Simulation summary

Crystal, System, Functional, Remark, Result
In-Zn-O in the amorphous phase (In:Zn at. ratio 1:2), "O atom (bonded to 1 In and 2 Zn; 3.03 Å from the defect) at interstitial H (charge -1; as a hydroxyl; nearest metals Zn at 2.5 Å, Zn at 2.6 Å, Zn at 2.6 Å, In at 2.7 Å and In at 2.7 Å)", r2SCAN, "such values missed their lab check; a learned potential made the glass; it may ionize in a larger cell; metals trap two of the electrons, and in HSE06 such forms are almost never as stable as charge +1; includes a lasting rearrangement of the glass", C_Q (e²qQ/h) of ¹⁷O 3.52 MHz; EFG asymmetry parameter η 0.82
Ga-Zn-O in the amorphous phase (Ga:Zn at. ratio 5:1), "O atom (bonded to 3 Ga; 3.74 Å from the defect) at interstitial H (charge -1; as H on metal; nearest metals Ga at 1.5 Å, Zn at 2.0 Å, Ga at 3.0 Å, Ga at 3.3 Å and Ga at 3.3 Å)", HSE06 on r2SCAN geometries, such values missed their lab check; a learned potential made the glass; usually not the lowest form at this charge; includes a lasting rearrangement of the glass, C_Q (e²qQ/h) of ¹⁷O 5.39 MHz
amorphous InGaZnO_x (In/Ga/Zn molar ratio 4/1/1), "O atom (neighbours Ga at 1.85 Å (which has 4 O), In at 2.06 Å (5 O), In at 2.14 Å (5 O); 2.33 Å from the defect) at an O vacancy (charge +2; the missing O was bonded to 2 In and 1 Ga; nearest metals In at 2.5 Å, Ga at 2.6 Å, In at 2.6 Å, In at 3.2 Å and In at 3.5 Å)", HSE06 on r2SCAN geometries, such values missed their lab check; a learned potential made the glass, C_Q (e²qQ/h) of ¹⁷O 5.86 MHz; EFG asymmetry parameter η 0.13
amorphous InGaZnO_x (In/Ga/Zn molar ratio 1/1/4), "O atom (bonded to 4 Zn; 3.16 Å from the defect) at interstitial H (charge +1; as a hydroxyl; nearest metals Zn at 2.4 Å, Zn at 2.4 Å, Zn at 2.5 Å, Zn at 2.7 Å and In at 2.7 Å)", r2SCAN, "such values missed their lab check; a learned potential made the glass; the sign means little, as η is near 1", C_Q (e²qQ/h) of ¹⁷O 2.07 MHz; EFG asymmetry parameter η 0.97